Computed values

Compound; System; Functional; Effective coordination number of zirconium; Average bond length of Zr [Å]; Effective coordination number of oxygen; Average bond length of O [Å]
t-phase ZrO2 (space group P42/nmc); polar-phase (111) in-plane lattice, ε∥ = 0%, this phase in its lowest-energy epitaxial orientation; r²SCAN+rVV10; 6.6; 2.154; 3.3; 2.154
tetragonal (P42/nmc) ZrO2 with uncompensated O vacancies on 3.12% of the O sites; sharing the in-plane lattice of the polar phase's (111) film at -2% biaxial strain, in the orientation where its own energy is lowest, Zr32O62 computational cell; r²SCAN+rVV10; 6.4; 2.146; 3.3; 2.146
monoclinic ZrO2 (P21/c) missing 1.56% of its O atoms, with the resulting vacancies uncompensated; sharing the in-plane lattice of the polar phase's (001) film at 0% biaxial strain, in the orientation where its own energy is lowest, Zr32O63 computational cell; r²SCAN+rVV10; 6.6; 2.140; 3.4; 2.140